DFT results

formula & space group & system & theory & result \\
\hline
TiSiC$_{2}$ & P6$_{3}$mc, No. 186 & (0001) biaxial strain, ε$_{∥}$ = +3%, ε$_{⊥}$ = 0 & PBEsol & directional harmonic mean hole mass ⟨1/m$_{h}$*⟩⁻¹ 0.910 m0; strain energy 26.72 meV/atom; average in-plane normal stress (+ tensile, − compressive) 12.37 GPa \\
ordered W$_{0.5}$Mo$_{0.5}$Se$_{1.5}$Te$_{0.5}$ & P3m1, No. 156 & biaxially strained by -3.6% in the (0001) plane & LDA & directional harmonic mean hole mass ⟨1/m$_{h}$*⟩⁻¹ 3.354 m0 \\
ZrSSe & - & isolated sheet, biaxial in-plane strain ε = +1.5% & r2SCAN & directional harmonic mean hole mass ⟨1/m$_{h}$*⟩⁻¹ 0.244 m0; strain energy 4.909 meV/atom; mean in-plane 2D stress (positive = tensile) 1.296 N/m \\
Sr$_{2}$ScNbO$_{6}$ & P4/mmm, No. 123 & - & WC & directional harmonic mean hole mass ⟨1/m$_{h}$*⟩⁻¹ 1.408 m0 \\